DFT (r2SCAN) run on Al4P2AsSb (R3m, #160), P = 8 GPa finished: average volume per atom = 21.2 Å^3/atom
DFT (PBEsol) run on Al2CuCo (P4/mmm, #123) finished: longitudinal wave velocity of the polycrystalline aggregate = 6.488 km s⁻¹, polycrystalline transverse sound velocity = 3.416 km s⁻¹, Debye temperature from elastic wave velocities = 496.4 K
DFT (PBEsol) run on Zn6MoZr (P4/mmm, #123) finished: elastic stiffness constant C33 = 138.2 GPa, elastic stiffness constant C44 = 15.66 GPa, Poisson's ratio (Voigt–Reuss–Hill average) = 0.384, longitudinal wave velocity of the polycrystalline aggregate = 4.447 km s⁻¹, polycrystalline transverse sound velocity = 1.930 km s⁻¹, Debye temperature from elastic wave velocities = 262.4 K
hybrid DFT (HSE06) run on Zn2Fe2OTe3 (C222, #21) (remark: doubtful: it relaxed to a cell whose proportions differ from the given one's by over 8%) finished: highest spin moment of any atom = 3.539 μ_B